Computed values

With r2SCAN-D4//rev-vdW-DF2, we obtain for solid Ru(C5Me5)(CO)2Cl (molecular crystal, space group P-1, 2 formula units per primitive cell, an ordered model of a disordered crystal) (remark: the same calculation in rev-vdW-DF2 missed its lab check on differences between like compounds; melting and decomposition are ignored; this method overstates metal-organics' vapor pressures, on average over tenfold) a log10 of the vapor pressure in Pa at 25 °C of -1.3, a log10 of the vapor pressure in Pa at 75 °C of 1.2, a log10 of the vapor pressure in Pa at 125 °C of 3.1, a log10 of the vapor pressure in Pa at 175 °C of 4.6 and a sublimation temperature T_sub at a vapour pressure of 1 mmHg of 370 K. With r2SCAN+rVV10//rev-vdW-DF2, we obtain for solid C3H6NSb (SMILES [CH3][Sb]([CH3])[C]#N) (molecular crystal, space group C2/c, 4 formula units per primitive cell) (remark: the same calculation in rev-vdW-DF2 missed its lab check on differences between like compounds; melting and decomposition are ignored) a log10 of the vapor pressure in Pa at 25 °C of -0.2, a log10 of the vapor pressure in Pa at 75 °C of 1.9, a log10 of the vapor pressure in Pa at 125 °C of 3.5 and a sublimation temperature T_sub at a vapour pressure of 1 mmHg of 354 K. Calculations on solid Fe(C5H4Br)2 (C5H4Br has SMILES Brc1ccc[cH-]1) (molecular crystal, space group P21, 2 formula units per primitive cell) with r2SCAN-D4//rev-vdW-DF2 (remark: the same calculation in rev-vdW-DF2 missed its lab check on differences between like compounds; melting and decomposition are ignored; this method overstates metal-organics' vapor pressures, on average over tenfold) yield a log10 of the vapor pressure in Pa at 25 °C of 1.2, a log10 of the vapor pressure in Pa at 50 °C of 2.4, a log10 of the vapor pressure in Pa at 100 °C of 4.2, a log10 of the vapor pressure in Pa at 150 °C of 5.5 and a sublimation temperature T_sub at a vapour pressure of 1 mmHg of 317 K. Calculations on Fe(C₁₁H₁₆N)₂ in solid form (molecular crystal, space group P21212, 2 formula units per primitive cell) with PBE0-D4//rev-vdW-DF2 (remark: the same calculation in rev-vdW-DF2 missed its lab check on differences between like compounds; melting and decomposition are ignored; this method overstates metal-organics' vapor pressures, on average over tenfold) yield a log10 of the vapor pressure in Pa at 25 °C of -1.7, a log10 of the vapor pressure in Pa at 150 °C of 3.8, a log10 of the vapor pressure in Pa at 200 °C of 5.1, a log10 of the vapor pressure in Pa at 250 °C of 6.2 and a sublimation temperature T_sub at a vapour pressure of 1 mmHg of 376 K. With r2SCAN+rVV10//rev-vdW-DF2, we obtain for solid C7H20BNOSi (SMILES [BH3-][N+]1([Si](C)(C)C)CCOCC1) (molecular crystal, space group P21/c, 4 formula units per primitive cell) (remark: the same calculation in rev-vdW-DF2 missed its lab check on differences between like compounds; melting and decomposition are ignored) a log10 of the vapor pressure in Pa at 25 °C of -1.8, a log10 of the vapor pressure in Pa at 75 °C of 0.7, a log10 of the vapor pressure in Pa at 125 °C of 2.6, a log10 of the vapor pressure in Pa at 175 °C of 4.1 and a sublimation temperature T_sub at a vapour pressure of 1 mmHg of 384 K. Calculations on solid In2(C5H9O2)2(C4H9)4 (C5H9O2 has SMILES [O-]CC1CCCO1, C4H9 has SMILES [CH2-]C(C)C) (molecular crystal, space group P-1, 1 formula unit per primitive cell, hypothetical packing copied from the Al analogue) with rev-vdW-DF2 (remark: this method missed its lab check on differences between like compounds; melting and decomposition are ignored; this method overstates metal-organics' vapor pressures, on average over tenfold; this functional's sublimation energies depend on the pseudopotentials) yield a log10 of the vapor pressure in Pa at 25 °C of -8.8, a log10 of the vapor pressure in Pa at 150 °C of -0.2, a log10 of the vapor pressure in Pa at 200 °C of 1.9, a log10 of the vapor pressure in Pa at 250 °C of 3.7 and a sublimation temperature T_sub at a vapour pressure of 1 mmHg of 478 K. With PBE0-D4//rev-vdW-DF2, we obtain for solid Cu3(C5HF6N2)3 (C5HF6N2 has SMILES FC(F)(F)c1cc(C(F)(F)F)[n-]n1) (molecular crystal, space group P-1, 2 formula units per primitive cell) (remark: the same calculation in rev-vdW-DF2 missed its lab check on differences between like compounds; melting and decomposition are ignored; this method overstates metal-organics' vapor pressures, on average over tenfold; a very soft mode may overstate the entropy and pressure) a log10 of the vapor pressure in Pa at 125 °C of 1.1, a log10 of the vapor pressure in Pa at 175 °C of 3.2 and a log10 of the vapor pressure in Pa at 225 °C of 4.8. Calculations on solid Fe(C10H14O2)(CO)3 (C10H14O2 has SMILES CC(=O)OC1=CC(C)(C)CC=C1) (molecular crystal, space group P-1, 2 formula units per primitive cell) with r2SCAN+rVV10//rev-vdW-DF2 (remark: the same calculation in rev-vdW-DF2 missed its lab check on differences between like compounds; melting and decomposition are ignored) yield a log10 of the vapor pressure in Pa at 25 °C of -2.3, a log10 of the vapor pressure in Pa at 75 °C of 0.4, a log10 of the vapor pressure in Pa at 125 °C of 2.5 and a sublimation temperature T_sub at a vapour pressure of 1 mmHg of 388 K. Calculations on solid In2(C6H12NO)2(Me)4 (C6H12NO has SMILES CC([O-])=NC(C)(C)C) (molecular crystal, space group P-1, hypothetical packing copied from the Al analogue) with PBE0-D4//rev-vdW-DF2 (remark: the same calculation in rev-vdW-DF2 missed its lab check on differences between like compounds; melting and decomposition are ignored; this method overstates metal-organics' vapor pressures, on average over tenfold) yield a log10 of the vapor pressure in Pa at 25 °C of 0.6. With rev-vdW-DF2, we obtain for solid Nb2(OiPr)8(OMe)2 (molecular crystal, space group P-1, 1 formula unit per primitive cell, hypothetical packing copied from the Ta analogue) (remark: this method missed its lab check on differences between like compounds; melting and decomposition are ignored; this method overstates metal-organics' vapor pressures, on average over tenfold; a very soft mode may overstate the entropy and pressure; this functional's sublimation energies depend on the pseudopotentials) a log10 of the vapor pressure in Pa at 25 °C of -4.0, a log10 of the vapor pressure in Pa at 75 °C of -0.5, a log10 of the vapor pressure in Pa at 125 °C of 2.1, a log10 of the vapor pressure in Pa at 175 °C of 4.1 and a sublimation temperature T_sub at a vapour pressure of 1 mmHg of 399 K. With r2SCAN+rVV10//rev-vdW-DF2, we obtain for solid C6H18AsCl2NSi2 (SMILES C[Si](C)(C)N([As](Cl)Cl)[Si](C)(C)C) (molecular crystal, space group P-1, 2 formula units per primitive cell) (remark: the same calculation in rev-vdW-DF2 missed its lab check on differences between like compounds; melting and decomposition are ignored) a log10 of the vapor pressure in Pa at 25 °C of -0.1, a log10 of the vapor pressure in Pa at 50 °C of 1.2, a log10 of the vapor pressure in Pa at 100 °C of 3.1, a log10 of the vapor pressure in Pa at 150 °C of 4.6 and a sublimation temperature T_sub at a vapour pressure of 1 mmHg of 346 K. Calculations on solid Ag2(thd)2(PEt3)2 (molecular crystal, space group P-1, 2 formula units per primitive cell) with rev-vdW-DF2 (remark: this method missed its lab check on differences between like compounds; melting and decomposition are ignored; this method overstates metal-organics' vapor pressures, on average over tenfold; a very soft mode may overstate the entropy and pressure; this functional's sublimation energies depend on the pseudopotentials) yield a log10 of the vapor pressure in Pa at 25 °C of -6.7, a log10 of the vapor pressure in Pa at 125 °C of -0.2, a log10 of the vapor pressure in Pa at 175 °C of 1.9, a log10 of the vapor pressure in Pa at 225 °C of 3.6 and a sublimation temperature T_sub at a vapour pressure of 1 mmHg of 454 K. With r2SCAN+rVV10//rev-vdW-DF2, we obtain for solid Zn2(C6H12NS2)4 (C6H12NS2 has SMILES CCN(C(=S)[S-])C(C)C) (molecular crystal, space group P21/c, 2 formula units per primitive cell) (remark: the same calculation in rev-vdW-DF2 missed its lab check on differences between like compounds; melting and decomposition are ignored) a log10 of the vapor pressure in Pa at 200 °C of 0.4, a log10 of the vapor pressure in Pa at 250 °C of 2.1 and a log10 of the vapor pressure in Pa at 300 °C of 3.5. Calculations on solid Li2(hmds)2(C4H10O)2 (C4H10O has SMILES CCOCC) (molecular crystal, space group P-4n2, 2 formula units per primitive cell) with rev-vdW-DF2 (remark: this method missed its lab check on differences between like compounds; melting and decomposition are ignored; this method overstates metal-organics' vapor pressures, on average over tenfold; a very soft mode may overstate the entropy and pressure; this functional's sublimation energies depend on the pseudopotentials) yield a log10 of the vapor pressure in Pa at 25 °C of -7.2, a log10 of the vapor pressure in Pa at 125 °C of -0.5, a log10 of the vapor pressure in Pa at 175 °C of 1.7, a log10 of the vapor pressure in Pa at 225 °C of 3.4 and a sublimation temperature T_sub at a vapour pressure of 1 mmHg of 460 K. Calculations on solid Ga2(C3H7S)6 (C3H7S has SMILES CC(C)[S-]) (molecular crystal, space group P-1, 1 formula unit per primitive cell, hypothetical packing copied from the Al analogue, an ordered model of a disordered crystal) with rev-vdW-DF2 (remark: this method missed its lab check on differences between like compounds; melting and decomposition are ignored; this method overstates metal-organics' vapor pressures, on average over tenfold; this functional's sublimation energies depend on the pseudopotentials) yield a log10 of the vapor pressure in Pa at 25 °C of -5.9, a log10 of the vapor pressure in Pa at 125 °C of 0.2, a log10 of the vapor pressure in Pa at 175 °C of 2.3, a log10 of the vapor pressure in Pa at 225 °C of 4.0 and a sublimation temperature T_sub at a vapour pressure of 1 mmHg of 443 K.